First-principles data

LDA gives InIr2Ta (space group I4/mmm, no. 139) a formation energy of -0.4 eV/atom.
PET-MAD-S 1.6+D3(BJ) (machine-learned potential) gives PbHg2ZnTe4 (space group Pmm2) a formation energy of -0.3 eV/atom.
PET-OMAD-S (machine-learned potential) gives SrSc2Se4 (space group Fd-3m) a formation energy of -1.7 eV/atom.
PBEsol+D3(BJ) predicts that Ag2GaInO4 (space group P-6m2, no. 187) (remark: doubtful: it includes the strain energy of another functional's geometry) has a formation energy of -1.2 eV/atom.
HSE06 gives Al7Mo (space group P2/m, no. 10) (remark: doubtful: it includes the strain energy of another functional's geometry) a formation energy of -0.1 eV/atom.
r²SCAN gives AgCo2Sc (space group P4/mmm, no. 123) a formation energy of 0.0 eV/atom.
RPA@r2SCAN predicts that BiK4Na2P (space group P-6m2, no. 187) has a formation energy of -0.4 eV/atom.
OFR2 gives KBaBO3 (space group C2/m) a formation energy of -2.5 eV/atom.
HSE06 gives B8CdTa3 (space group P6/mmm, no. 191) a formation energy of -0.4 eV/atom.
r2SCAN+D3(BJ) predicts that HfSe6SnTa (space group P3m1, no. 156) has a formation energy of -0.9 eV/atom.
MACE-MPA-0 (machine-learned potential) gives AgZnZr6 (space group Pm-3, no. 200) a formation energy of -0.1 eV/atom.
r²SCAN gives NaRhGa (space group P4/nmm) a formation energy of -0.4 eV/atom.
r²SCAN predicts that Al3AuLa3Si2 (space group P-62m, no. 189) has a formation energy of -0.7 eV/atom.
r²SCAN predicts that Ba2Br2HgO2 (space group C2/m, no. 12) has a formation energy of -2.2 eV/atom.
PBEsol predicts that Mn5OsV4 (space group Cmmm, no. 65) has a formation energy of -0.2 eV/atom.
optPBE-vdW gives Rh3Pd3Zn3InGa2 (space group Cmm2) a formation energy of -0.5 eV/atom.
PBEsol gives Li3BiSe3S (space group Cm) a formation energy of -0.7 eV/atom.
PBEsol gives Bi2Cs2SrZn (space group P-4m2, no. 115) a formation energy of -0.5 eV/atom.
HSE06 predicts that NbWTiC3 (space group Amm2) has a formation energy of -0.2 eV/atom.
HSE06 gives AsBaCu (space group P-6m2, no. 187) a formation energy of -0.9 eV/atom.
PET-MAD-S 1.6 (machine-learned potential) predicts that Au2CuVTe4 (space group P-42m) has a formation energy of -0.2 eV/atom.
vdW-DF3-opt1 gives P4Ti (space group C2/m, no. 12) a formation energy of -0.5 eV/atom.
RPA@r2SCAN gives AgLiMoO4 (space group I-4, no. 82) a formation energy of -1.7 eV/atom.
r²SCAN gives GaGe4In3O14 (space group R-3m, no. 166) a formation energy of -1.8 eV/atom.
r²SCAN predicts that Be3Se2Te4Zn3 (space group P1, no. 1) has a formation energy of -0.6 eV/atom.
AM05 predicts that C2Ge3Sn3 (space group Cm, no. 8) (remark: doubtful: it includes the strain energy of another functional's geometry) has a formation energy of 0.6 eV/atom.
AM05 predicts that Hg5S2Se2Te (space group Imm2, no. 44) (remark: doubtful: it includes the strain energy of another functional's geometry) has a formation energy of -0.2 eV/atom.
PBEsol predicts that O6PtSSr (space group P312, no. 149) has a formation energy of -1.4 eV/atom.
BLYP gives PtZnZr (space group P-62m, no. 189) (remark: doubtful: it includes the strain energy of another functional's geometry) a formation energy of -0.8 eV/atom.
r²SCAN predicts that C3N4Si (space group Pm, no. 6) has a formation energy of 0.2 eV/atom.
MACE-MPA-0 (machine-learned potential) predicts that AgMg2Sc (space group F-43m, no. 216) has a formation energy of -0.1 eV/atom.
r²SCAN predicts that AgNi5 (space group P4/mmm, no. 123) has a formation energy of 0.1 eV/atom.